First-principles data

At the DFT-PBEsol level, Ca$_{3}$EuGe$_{2}$As$_{4}$ [Cm] shows a ΔH$_{f}$ of -0.84 eV per atom.
At the DFT-PBEsol level, CoPt$_{2}$Ni [I4/mmm] shows a ΔH$_{f}$ of -0.08 eV per atom.
According to DFT-HSE06, MgLaPd [P$\bar{6}$2m] (remark: doubtful: it includes the strain energy of another functional's geometry) has a ΔH$_{f}$ of -0.76 eV per atom.
According to PET-OMAD-S (machine-learned potential), In$_{9}$GaSnPb [Pmm2] (remark: doubtful: it relaxed to a cell whose proportions differ from the given one's by over 8%) has a ΔH$_{f}$ of 0.02 eV per atom.